| compound | symmetry | system | functional | remark | highest optical phonon frequency at Γ [cm^-1] |
|---|---|---|---|---|---|
| Cu1 In1 Sn1 | #46 | - | GGA-PBEsol | without LO-TO splitting | 161 |
| Ga1 Li3 | #225 | at 3 GPa | DFT-LDA | without LO-TO splitting | 439 |
| Ti2CuSn | P4/mmm | - | HSE06 hybrid DFT | without LO-TO splitting | 300 |
| O1 Se5 Zn6 | #6 | - | GGA-PBEsol | without LO-TO splitting | 440 |
| Hg1 Li1 Pt1 Ta1 | #216 | - | PET-OMat-S (machine-learned potential) | without LO-TO splitting | 374 |
| Cd1 F6 Mo1 | #148 | - | GGA-PBEsol | without LO-TO splitting | 614 |
| copper(III) fluoride | #182 | - | GGA-PBEsol | without LO-TO splitting | 519 |
| Nb1 Rh4 Ta3 | #139 | - | PET-OMat-S (machine-learned potential) | without LO-TO splitting | 217 |